First-principles data

ScAl3 in #221, suspended (111)-oriented film, 0.71 nm in thickness,, 3-monolayer film, J ∥ [10-1], 300 K | DFT (r2SCAN) (remark: not checked against measurements; very sensitive to the Fermi level) | ballistic Landauer conductance per width 2.51 G₀/nm | ballistic conductance per unit area 0.274 ×10¹⁵ S/m² | ballistic conductance per area normalized to the bulk value 0.480 | (σ/τ)/(σ/τ)_bulk at equal constant τ 0.176
hydroxylated β-Ga2O3(010), with 5.8 terminal OH and 5.8 bridging OH per nm², after adsorbing 2.9 HF per nm², 1.37 nm² cell | r2SCAN+rVV10 (remark: the starting surface has a lower form) | number of severed backbonds in the slab cell 0
InN:C (P6_3mc, N_C = 8.9×10²⁰ cm⁻³, substitutional on 2.78% of the In sublattice), neutral dopants in periodic images, cell of undoped host at r2SCAN, C_s, no SOC | HSE06 on r2SCAN geometries (remark: not checked against measurements) | doped-to-undoped band velocity ratio at the Fermi surface, corrected for supercell band folding 0.90 | spectral weight of the band crossing E_F after unfolding 79 % | C contribution to the band at the Fermi level 2.3 % | wavefunction weight of the undoped band on the replaced atom at k_F 1.1 %
a-InGaO (In:Ga = 2:1), O atom (bonded to 2 In and 2 Ga at 1.99 to 2.20 Å), defect-free, melt-quenched sample 4 | HSE06 on r2SCAN geometries (remark: such values missed their lab check; a learned potential made the glass) | nuclear quadrupole coupling constant C_Q of ¹⁷O -2.82 MHz